Simulation summary

Compound  Symmetry  System  Method  Remark  γ_surf [J/m^2]  experiment
orthorhombic Ba2Lu2Se5  Cmc21  (010) facet, another cut  r2SCAN meta-GGA  -  0.45  -
rhombohedral Cu4Hf3O8  R-3m  (11-20) facet  r2SCAN meta-GGA  -  1.21  -
monoclinic KSrCaNF2  P21/m  (001) facet  r2SCAN meta-GGA  may be polar  1.01  -
tetragonal Co5Ni2Pt5  P4/mmm  (001) facet  r2SCAN meta-GGA  -  2.25  -
Th2O2Se  P-3m1  (0001) surface  r2SCAN meta-GGA  -  1.01  -
ReN2H  P3m1  (0001) surface  r2SCAN+rVV10  -  0.74  -
Nb2TeBr3  P-1  (010) surface  r2SCAN+D4  -  0.28  -
orthorhombic MgZnAlO2(BO3)  Pbam  (201) facet  r2SCAN meta-GGA  may be polar  1.28  -
Ba2IrTaO6  Fm-3m  (311) surface  r2SCAN meta-GGA  -  1.59  -
gamma-Nb4N3  -  (100) facet  r2SCAN meta-GGA  -  1.76  -
monoclinic Ac4Mg7Ge6  C2/m  (100) facet  r2SCAN meta-GGA  -  0.79  -
Re3B4  P63/mmc  (10-11) surface  r2SCAN meta-GGA  -  2.75  -
tetragonal Be2GaPN4  I-4  (110) facet  r2SCAN meta-GGA  -  3.01  -
Bi8Se  P-3m1  (0001) surface  r2SCAN+D4  perhaps lowered by a distortion  0.33  -
orthorhombic SiSe2  Ibam  (110) facet  r2SCAN meta-GGA  -  0.03  -
Cu6TaO8  I422  (112) surface  r2SCAN meta-GGA  -  0.50  -
tetragonal CuCd2MnS4  I-42m  (110) facet  r2SCAN meta-GGA  -  0.50  -
orthorhombic Zr3Ni  Cmcm  (010) facet, no spin  r2SCAN meta-GGA  -  1.61  -
monoclinic Co7Ge  C2/m  (110) facet  r2SCAN meta-GGA  -  2.11  -
orthorhombic Ba6Cu4Sc3InO10Se4  Amm2  (111) facet  r2SCAN meta-GGA  -  0.81  -
Li3Tl2Cd6InTe4Se8  P2  (101) surface  r2SCAN+rVV10  perhaps lowered by a distortion  0.47  -
ZrV26  Im-3m  (110) surface  r2SCAN meta-GGA  -  2.38  -
trigonal Bi4GeTe4  P-3m1  (0001) facet  r2SCAN+D4  -  0.17  -
tetragonal Na14Tl  P42/mnm  (211) facet  r2SCAN meta-GGA  -  0.24  -
triclinic Cs24Sn7As2Te23  P1  (1-10) facet  r2SCAN meta-GGA  may be polar  0.20  -
cubic Na6Sn2(BO3)4(SO4)  Fd-3  (311) facet  r2SCAN meta-GGA  perhaps lowered by a distortion  1.07  -
Fe5ZnB2  I4/mcm  (001) surface  r2SCAN meta-GGA  -  1.97  -
FeB-type TiSi  Pnma  (210) surface  r2SCAN meta-GGA  -  1.59  -
hexagonal Ba2La3Pd9P7  P-6  (10-10) facet, another cut  r2SCAN+rVV10  -  1.15  -
CHA-type SiO2  -  (10-14) facet  r2SCAN+rVV10  may be polar  1.13  SiO2 (phase not stated): mean surface energy = 0.307 J/m² (silica)
tetragonal YZrN2  P4/nmm  (001) facet  r2SCAN meta-GGA  -  1.06  -
Li2CaMo6Se8  P-1  (01-1) surface  r2SCAN meta-GGA  may be polar  0.44  -